Simulation summary

[r²SCAN] intermetallic La4InGa3 (R-3m): formation energy per atom = -0.62 eV per atom
[r²SCAN] CaCd2TeO6 (R3): formation energy per atom = -1.77 eV per atom
[r²SCAN] VRu2Zn (Fm-3m): formation energy per atom = -0.29 eV per atom
[LAK] Hg3CdSSe3 (Amm2) (remark: doubtful: it includes the strain energy of another functional's geometry): formation energy per atom = -0.25 eV per atom
[HSE] AuCuGa2O4 (P-6m2): formation energy per atom = -1.31 eV per atom
[r²SCAN+D3(BJ)] BiSc2SbTe6 (Cm): formation energy per atom = -0.81 eV per atom
[HSE] GaAlIn8P6Sb4 (C2): formation energy per atom = -0.27 eV per atom
[HSE] lithium hexachloroiridate(IV) (R-3), ultrathin sheet, 1L (remark: doubtful: it includes the strain energy of another functional's geometry): formation energy per atom = -1.18 eV per atom
[HSE] A15 V3Pt (Pm-3n): formation energy per atom = -0.53 eV per atom
[GGA-PBEsol] Ti6CoS2 (P-62m): formation energy per atom = -0.91 eV per atom
[DFT-LDA] intermetallic Ba3Ag7In2 (R-3m) (remark: doubtful: it includes the strain energy of another functional's geometry): formation energy per atom = -0.23 eV per atom
[GGA-PBEsol] intermetallic Sr2CaLaNi8 (R3m): formation energy per atom = -0.11 eV per atom
[GGA-PBEsol] ScTi4In5 (P4/mmm): formation energy per atom = -0.27 eV per atom
[HSE] ZrNbO4 (C2/m) (remark: doubtful: it includes the strain energy of another functional's geometry): formation energy per atom = -3.04 eV per atom
[r²SCAN] SnSi7Ge8 (P3m1): formation energy per atom = 0.05 eV per atom
[r²SCAN] hafnium tantalum antimonide Hf4TaSb4 (I4/m): formation energy per atom = -0.47 eV per atom
[SG4] Ag4Te3SeS2 (Cm): formation energy per atom = 0.05 eV per atom
[rev-vdW-DF2] In4Sc2TeS7 (Pm): formation energy per atom = -0.99 eV per atom
[GGA-PBEsol] antiperovskite SnSr3O: formation energy per atom = -1.59 eV per atom
[r²SCAN] copper zinc oxide Cu2ZnO3 (Pmmn): formation energy per atom = -0.94 eV per atom
[HSE] chromium molybdenum arsenide CrMoAs2 (Pmc21) (remark: doubtful: it includes the strain energy of another functional's geometry): formation energy per atom = 0.03 eV per atom
[SevenNet-l3i5 (machine-learned potential)] Zn6Mg2SeSTe6 (Cm): formation energy per atom = -0.67 eV per atom
[r²SCAN-L] Ga3AlS4Se2 (Cm): formation energy per atom = -0.85 eV per atom
[DFT-LDA] intermetallic Nb2MnPd (P4/mmm) (remark: doubtful: it includes the strain energy of another functional's geometry): formation energy per atom = -0.15 eV per atom